Formula & Symmetry & Method & Remark & Formation energy [eV atom⁻¹] \\
\hline
SnCaO3 & Cmcm & HSE & - & -2.26 \\
LaBaTe2 & R-3m & vdW-DF-cx & - & -1.73 \\
Pb3HgSn2Te6 & Amm2 & r²SCAN+SOC & doubtful: it includes the strain energy of another functional's geometry & -0.29 \\
Zn3CdMgSSe4 & Cm & DFT-LDA & - & -0.78 \\
IrBaGe & P4/nmm & SevenNet-0 (machine-learned potential) & - & -0.71 \\
ZrGa2ZnN4 & I-4 & GGA-PBEsol & - & -0.70 \\
TaWRu4 & Cmmm & vdW-DF2 & doubtful: it includes the strain energy of another functional's geometry & 0.17 \\
GaY6Mg2Si3 & I4mm & r²SCAN+D3(BJ)-ATM & - & -0.44 \\